Computed values

sodium copper zirconium telluride (NaCuZrTe₃) [Pnma, #62] | r²SCAN+rVV10 | mean Bader basin volume (Na): 10.1 Å³ | mean Bader basin volume (Cu): 15.2 Å³ | mean Bader basin volume (Zr): 14.9 Å³ | mean Bader basin volume (Te): 40.5 Å³
intermetallic SrYMgIn [F4̄3m, #216] | r²SCAN | mean Bader basin volume (Sr): 20.9 Å³ | mean Bader basin volume (Y): 23.3 Å³ | mean Bader basin volume (Mg): 28.8 Å³ | mean Bader basin volume (In): 47.2 Å³
Sn4(PO4)3 [P63] | r²SCAN | mean Bader basin volume (Sn): 22.5 Å³ | mean Bader basin volume (P): 2.8 Å³ | mean Bader basin volume (O): 15.2 Å³
K2NdPmTe4 [P2/m] | r²SCAN+rVV10 | mean Bader basin volume (K): 22.3 Å³ | mean Bader basin volume (Nd): 21.5 Å³ | mean Bader basin volume (Pm): 20.9 Å³ | mean Bader basin volume (Te): 51.6 Å³